DFT results

| Formula | Symmetry | Theory | Remark | Result |
|---|---|---|---|---|
| PtRh$_2$Ir | I$\bar{4}$m2, no. 119 | TPSS | - | DOS within ~0.2 eV of E$_F$ 1.315 states/eV per atom; average v$_F$ 4.154 10⁵ m/s |
| RhAgK$_2$H$_6$ | P$\bar{3}$m1, no. 164 | LAK | - | formation energy -0.33 eV per atom |
| In$_2$K$_3$I$_5$ | I4/mmm, no. 139 | DFT-r2SCAN | - | volume per atom 43.7 Å3/atom |
| K2PbSnP2 | P3m1, No. 156 | DFT-PBEsol | without LO-TO splitting | ω$_{max}$(Γ) 296 1/cm |